* monoclinic Sn2GePb5 in Pm, no. 6: DFT-r2SCAN Debye temperature from elastic wave velocities 136.2 K
* orthorhombic MgZr3N in Pmmm, no. 47: MS2 density of states within about 0.2 eV of the Fermi energy 0.546 states/eV per atom
* tetragonal Zr2GaSb3 in P-4m2, no. 115: HISS+SOC volume per atom 22 Å³ per atom
* trigonal Ta4VC2N3 in P3m1, no. 156: DFT-PBEsol elastic constant C33 847.8 GPa, elastic constant C44 180.5 GPa, Poisson's ratio (Voigt–Reuss–Hill average) 0.233, polycrystalline longitudinal sound velocity 6.808 km/s, vt (polycrystal) 4.018 km/s, Debye temperature from elastic wave velocities 605.8 K
* tetragonal Pt2AuCu in P4mm, no. 99: DFT (LDA) calculated energy gap 0.0 eV
* hexagonal Ta2TiN3 in P63/mmc, no. 194: PET-MAD-S 1.6 (machine-learned potential) arithmetic mean of the Voigt and Reuss shear moduli 209.6 GPa, Young's modulus (Voigt–Reuss–Hill average) 503.8 GPa, elastic constant C11 508.9 GPa, elastic constant C12 131.4 GPa, elastic constant C13 172.4 GPa, elastic constant C33 573.3 GPa
* cubic TiPdZn2 in F-43m, no. 216: DFT-HSE06 density of states within about 0.2 eV of the Fermi energy 0.358 states/eV per atom, mean magnitude of the group velocity on the Fermi surface 4.239 10⁵ m/s
* orthorhombic zinc silicon nitride, -1% biaxial strain in the (001) plane: MACE-MPA-0 (machine-learned potential) elastic strain energy 2.978 meV/atom, mean in-plane stress σ∥ (positive = tensile) -4.571 GPa